Crystal; System; Method; Remark; Result
amorphous SiO2 surface bearing 4.1 OH groups per nm²; "reaction O-[C4H12NSi]* + Hf(NO3)4 → O-Hf(NO3)3* + [C4H12NSi]NO3 at a full inhibitor layer of bis(dimethylamino)dimethylsilane (bound by SiMe2(NMe2)2 + H* → SiC4H12N* + C2H7N; 2.1 per nm²), 1.45 nm² supercell"; r2SCAN+rVV10; "one patch of a glass that a learned potential made; the slab has a lower form"; "Bader partial charge on the reacting Si atom in the transition-state structure 3.03 e; Bader partial charge on the reacting Hf atom in the transition-state structure 2.70 e"
amorphous Si3N4 with surface densities of 4.3 NH2 and 4.3 NH per nm²; "RuO4 adsorbed on a full inhibitor layer of octylphosphonic acid (bound by OctPO3H2 + NH2* → PC8H18O3* + NH3; 4.3 per nm²), less one molecule per cell,, 1.16 nm² supercell"; r2SCAN+rVV10; "not checked against measurements; one patch of a glass that a learned potential made; the reference layer relaxed to a lower form; the slab has a lower form"; energy of molecular adsorption, with negative values meaning bound -0.41 eV